- SrRuP (P4/nmm, No. 129), ε_biax = -2.4% in the (001) plane, all other strains zero: HSE06 DOS near E_F (about ±0.2 eV) 0.439 states/eV per atom, elastic strain energy 18.52 meV atom⁻¹, average of the two in-plane principal stresses (tension taken as positive) -5.164 GPa
- Y2IrCuC (P4/mmm): PBEsol DOS near E_F (about ±0.2 eV) 0.311 states/eV per atom, VRH shear modulus G 63.55 GPa, VRH-averaged elastic modulus E 163.3 GPa, elastic stiffness constant C11 225.3 GPa, elastic stiffness constant C12 33.34 GPa, elastic stiffness constant C13 54.41 GPa
- Hf2Ti2CN3 (P-3m1, No. 164): OFR2 DOS near E_F (about ±0.2 eV) 0.301 states/eV per atom
- Sc2AsO (R-3m, No. 166): HSE06 DOS near E_F (about ±0.2 eV) 0.343 states/eV per atom, mean carrier speed at the Fermi energy 5.462 10⁵ m/s
- V2MoN3 (R32): r²SCAN DOS near E_F (about ±0.2 eV) 0.403 states/eV per atom
- Co2Ga2Ge (P-3m1, No. 164): PBEsol+SOC DOS near E_F (about ±0.2 eV) 0.659 states/eV per atom
- V2InN (P6_3/mmc, No. 194), fixed Ti2InN cell: PBEsol DOS near E_F (about ±0.2 eV) 0.921 states/eV per atom
- MgAg2SnSe4 (P-42m), +1.5% uniaxial strain along [001]: LDA DOS near E_F (about ±0.2 eV) 0.130 states/eV per atom
- AuIn2 (Fm-3m, No. 225), uniaxial strain ∥ [111]: +1.6%, transverse dimensions constant: HISS DOS near E_F (about ±0.2 eV) 0.294 states/eV per atom, mean carrier speed at the Fermi energy 14.12 10⁵ m/s, elastic strain energy 2.290 meV atom⁻¹, σ (uniaxial, tension positive) 1.435 GPa
- cubic double perovskite Ba2ErTaO6: PBEsol DOS near E_F (about ±0.2 eV) 1.041 states/eV per atom, DOS spin polarization near E_F -100 %, maximum local spin moment 2.846 Bohr magnetons
- TiRuCoGa (F-43m, No. 216): PBEsol DOS near E_F (about ±0.2 eV) 0.139 states/eV per atom, VRH shear modulus G 111.6 GPa, VRH-averaged elastic modulus E 286.9 GPa, elastic stiffness constant C11 361.3 GPa, elastic stiffness constant C12 153.7 GPa, elastic stiffness constant C44 117.1 GPa
- Nb4GaSi (I422, No. 97), fixed Zr4GaSi cell: HSE06 DOS near E_F (about ±0.2 eV) 0.596 states/eV per atom
- ordered Ti2In0.5Al0.5 (P-6m2, No. 187): rev-vdW-DF2 DOS near E_F (about ±0.2 eV) 1.186 states/eV per atom
- A15 Nb3Rh, ε_biax = +1.5% in the (001) plane, all other strains zero: WC DOS near E_F (about ±0.2 eV) 0.791 states/eV per atom
- Nb2MoZn (P4/mmm), -1.5% uniaxial strain along [110]: PBEsol DOS near E_F (about ±0.2 eV) 0.491 states/eV per atom, elastic strain energy 2.376 meV atom⁻¹, σ (uniaxial, tension positive) -3.292 GPa
- V3Mn (Cmmm, No. 65): PBEsol DOS near E_F (about ±0.2 eV) 0.935 states/eV per atom, mean carrier speed at the Fermi energy 3.822 10⁵ m/s, VRH shear modulus G 76.89 GPa, VRH-averaged elastic modulus E 206.9 GPa, ν (Hill average) 0.345, polycrystalline P-wave velocity 6.778 km s⁻¹
- SrMgAg5 (I-4m2), +1.5% uniaxial strain along [001]: r²SCAN DOS near E_F (about ±0.2 eV) 0.372 states/eV per atom, elastic strain energy 1.233 meV atom⁻¹, σ (uniaxial, tension positive) 1.273 GPa
- Nb3Mo4 (R-3m): HSE06 DOS near E_F (about ±0.2 eV) 0.409 states/eV per atom
- TiMoRu3Ir3 (P4mm): HSEsol+SOC DOS near E_F (about ±0.2 eV) 0.642 states/eV per atom
- Cu3In2 (P-3m1, No. 164), fixed Ag3In2 cell: HSE06 DOS near E_F (about ±0.2 eV) 0.258 states/eV per atom
- LaPdGe2Si (I4mm, No. 107): r²SCAN+SOC DOS near E_F (about ±0.2 eV) 0.245 states/eV per atom
- Ga5N2P2Sb (R3m, No. 160): r²SCAN+SOC (remark: doubtful) DOS near E_F (about ±0.2 eV) 0.154 states/eV per atom
- TaVTi4Ga2 (I4/mmm, No. 139): r²SCAN DOS near E_F (about ±0.2 eV) 0.987 states/eV per atom, DOS spin polarization near E_F -15.49 %, maximum local spin moment 2.005 Bohr magnetons
- TaMoCN (Pmn21), on the lattice of TaNbCN: revTPSS DOS near E_F (about ±0.2 eV) 0.445 states/eV per atom